Computed values

Formula & Space group & System & Theory & Ionization energy [eV] \\
\hline
aluminum monophosphide(001) surface & P42/mnm & 15.6 Å slab & WC & 5.55 \\